{"compound": "Rb3NaPd2As2", "space_group": "Pm", "method": "r2SCAN+rVV10", "formation energy [eV atom⁻¹]": -0.42}
{"compound": "Ga2Na2GeO6", "space_group": "C2/m, No. 12", "method": "DFT (r2SCAN)", "hull distance [meV atom⁻¹]": 12, "atomization energy per atom [eV atom⁻¹]": 4.62, "mass per unit volume [g/cm³]": 4.87}
{"compound": "AlY5Ge5", "space_group": "Cmcm, No. 63", "method": "DFT (r2SCAN)", "Y 4d projected DOS at the Fermi level (states/eV per Y atom)": 0.66, "Al 3p projected DOS at the Fermi level (states/eV per Al atom)": 0.12, "Ge 4s projected DOS at the Fermi level (states/eV per Ge atom)": 0.017, "Ge 4p projected DOS at the Fermi level (states/eV per Ge atom)": 0.22}
{"compound": "Cd4HgO5", "space_group": "C2/m, No. 12", "method": "DFT (r2SCAN)", "average QTAIM atomic volume of Hg [Å3]": 17.2, "average QTAIM atomic volume of Cd [Å3]": 13.9, "average QTAIM atomic volume of O [Å3]": 12.0}
{"compound": "Hf2SbTe2", "space_group": "P2_1/m, No. 11", "method": "r2SCAN+rVV10", "ρλ along the worst axis [×10⁻¹⁶ Ω m²]": 68.3}
{"compound": "AlPS4", "space_group": "P2_1/c, No. 14", "method": "r2SCAN+rVV10", "compression modulus [GPa]": 17}
{"compound": "ZnRhY", "space_group": "Cmcm, No. 63", "method": "DFT (r2SCAN)", "magnitude of the Zn quadrupole coupling constant [MHz]": 23.6, "frequency of the uppermost Zn NQR line [MHz]": 6.95}
{"compound": "C18H16BrN", "space_group": "P-1, No. 2", "method": "r2SCAN+rVV10", "effective mass of conduction electrons along a direction inclined 13° to the reciprocal lattice vector a* [m_e]": 1.7, "effective mass of electrons at an angle of 21° to the crystallographic b axis [m_e]": 2.8, "effective mass mn* for electrons 15° away from the c axis [m_e]": 4.2}
{"compound": "Al5HfSc4", "space_group": "P4/mmm, No. 123", "method": "DFT (r2SCAN)", "interband imaginary permittivity ε″ at 3 eV": 13, "interband imaginary permittivity ε″ at 5 eV": 9.5}
{"compound": "Zn3Ir", "space_group": "I4/mmm, No. 139", "method": "DFT (r2SCAN)", "Ir 5d PDOS per atom integrated over occupied states": 8.6, "normalized first moment of the occupied Ir 5d projected density of states about EF [eV]": -2.51, "Zn 3d PDOS per atom integrated over occupied states": 10, "normalized first moment of the occupied Zn 3d projected density of states about EF [eV]": -7.42}
{"compound": "Au4RbFrP2", "space_group": "I-4m2, No. 119", "method": "r2SCAN+rVV10", "hull distance [meV atom⁻¹]": 16, "mass per unit volume [g/cm³]": 7.45, "formation energy with SOC [eV atom⁻¹]": -0.392}
{"compound": "Co3U2Si", "space_group": "P6_3/mmc, No. 194", "method": "DFT (r2SCAN)", "interband imaginary permittivity ε″ at 0.5 eV": 55, "interband imaginary permittivity ε″ at 0.75 eV": 45, "interband imaginary permittivity ε″ at 1 eV": 50, "interband imaginary permittivity ε″ at 1.25 eV": 46, "interband imaginary permittivity ε″ at 1.5 eV": 42, "interband imaginary permittivity ε″ at 2 eV": 38}
{"compound": "NiPd5Au2", "space_group": "Pbam", "method": "DFT (r2SCAN)", "formation energy [eV atom⁻¹]": -0.04}
{"compound": "Cs2TaBr2Cl4", "space_group": "I4/mmm", "method": "r2SCAN+rVV10", "Cs 5p PDOS per atom integrated over occupied states": 6.0, "VBM-referenced center of mass of the occupied Cs 5p partial DOS [eV]": -8.96, "Ta 5d PDOS per atom integrated over occupied states": 3.4, "Br 4p PDOS per atom integrated over occupied states": 5.5, "VBM-referenced center of mass of the occupied Br 4p partial DOS [eV]": -3.80, "Cl 3p PDOS per atom integrated over occupied states": 5.5}
{"compound": "MoV8Hf3", "space_group": "R3m, No. 160", "method": "DFT (r2SCAN)", "plasma frequency ωp [eV]": 2.47, "vF,rms [×10⁵ m/s]": 1.66, "ρ0 × λ [×10⁻¹⁶ Ω m²]": 16.0, "ħω_p,min [eV]": 2.21, "plasma frequency along the direction where it is highest [eV]": 2.60, "resistivity × MFP along the best axis [×10⁻¹⁶ Ω m²]": 15.0}
{"compound": "Zn4AgLa2Ge3", "space_group": "P-4m2, No. 115", "method": "DFT (r2SCAN)", "average QTAIM atomic volume of La [Å3]": 22.8, "average QTAIM atomic volume of Ag [Å3]": 21.1, "average QTAIM atomic volume of Zn [Å3]": 15.7, "average QTAIM atomic volume of Ge [Å3]": 22.7}
{"compound": "BiBaS3", "space_group": "P2_12_12_1, No. 19", "method": "r2SCAN+rVV10", "Ba 5p PDOS per atom integrated over occupied states": 6.0, "VBM-referenced center of mass of the occupied Ba 5p partial DOS [eV]": -12.25, "Bi 6s PDOS per atom integrated over occupied states": 1.9, "VBM-referenced center of mass of the occupied Bi 6s partial DOS [eV]": -10.44, "Bi 6p PDOS per atom integrated over occupied states": 2.2, "S 3p PDOS per atom integrated over occupied states": 4.8}
{"compound": "LaSrNaH6", "space_group": "P3, No. 143", "method": "DFT (r2SCAN)", "zz component of the Na electric-field-gradient tensor in its principal axis system [×10²¹ V/m²]": 1.03, "η of the EFG at Na": 0.00, "magnitude of the Na quadrupole coupling constant [MHz]": 2.58, "frequency of the uppermost Na NQR line [MHz]": 1.29, "zz component of the Sr electric-field-gradient tensor in its principal axis system [×10²¹ V/m²]": -0.58, "η of the EFG at Sr": 0.00}
{"compound": "PtPdGe2", "space_group": "Pmn2_1, No. 31", "method": "DFT (r2SCAN)", "G-modulus [GPa]": 59.5, "tensile modulus [GPa]": 157, "Poisson ratio": 0.32, "mass per unit volume [g/cm³]": 11.4, "modulus of hydrostatic compression [GPa]": 148, "universal anisotropic index": 0.53}
{"compound": "IrFe3Ti4", "space_group": "P4/mmm, No. 123", "method": "DFT (r2SCAN)", "local magnetic moment on Ir [μB]": 0.07}
{"compound": "Zr2UK2Se6", "space_group": "C2/m, No. 12", "method": "r2SCAN+rVV10", "largest magnetic moment from the spin density integrated over an atomic sphere [μB]": 2.42}
{"compound": "NpCsSeS", "space_group": "P-3m1, No. 164", "method": "r2SCAN+rVV10", "formation energy [eV atom⁻¹]": -1.86}
{"compound": "AgMgLa4", "space_group": "P4/mmm, No. 123", "method": "DFT (r2SCAN)", "local magnetic moment on Mg [μB]": -0.09, "local magnetic moment on Ag [μB]": -0.04}
{"compound": "TaAgO2F2", "space_group": "P2_1/m, No. 11", "method": "hybrid DFT (HSE06)", "calculated bandgap energy [eV]": 4.34}
{"compound": "YScAg4", "space_group": "Cmmm", "method": "DFT (r2SCAN)", "average volume per atom [Å^3/atom]": 19.9}
{"compound": "gamma''-Ni3Nb", "space_group": "I4/mmm, No. 139", "method": "DFT (r2SCAN)", "N(EF) [per eV per atom]": 0.38}
{"compound": "ZnCo3Mg2", "space_group": "R-3m, No. 166", "method": "DFT (r2SCAN)", "magnitude of the Co quadrupole coupling constant [MHz]": 32.9, "frequency of the uppermost Co NQR line [MHz]": 6.99, "zz component of the Zn electric-field-gradient tensor in its principal axis system [×10²¹ V/m²]": -10.5, "η of the EFG at Zn": 0.00, "magnitude of the Zn quadrupole coupling constant [MHz]": 30.9, "frequency of the uppermost Zn NQR line [MHz]": 9.27}
{"compound": "LaCuMgTe3", "space_group": "P21/m", "method": "r2SCAN+rVV10", "formation energy [eV atom⁻¹]": -1.13}
{"compound": "CoFeTi2", "space_group": "P4/mmm, No. 123", "method": "DFT (r2SCAN)", "average Ti Bader charge [e]": 1.28, "average Fe Bader charge [e]": -1.24, "average Co Bader charge [e]": -1.32}
{"compound": "Gd6IrCl11", "space_group": "C2/m", "method": "r2SCAN+rVV10", "hull distance [meV atom⁻¹]": 5, "atomization energy per atom [eV atom⁻¹]": 4.98, "mass per unit volume [g/cm³]": 5.70, "formation energy with SOC [eV atom⁻¹]": -2.328}
{"compound": "KTeO2Br", "space_group": "P2_1/m, No. 11", "method": "DFT (r2SCAN)", "average QTAIM atomic volume of K [Å3]": 20.6, "average QTAIM atomic volume of Te [Å3]": 19.2, "average QTAIM atomic volume of Br [Å3]": 41.9, "average QTAIM atomic volume of O [Å3]": 16.2}
{"compound": "Mo2FeKO8", "space_group": "C2/c, No. 15", "method": "r2SCAN+U shifted to the HSE06 gap", "refractive index in the long-wavelength limit": 1.92, "optical permittivity ε_opt": 3.70, "589 nm refractive index": 1.98, "Δn (long-wavelength limit)": 0.014, "589 nm birefringence": 0.010, "V-number": 21}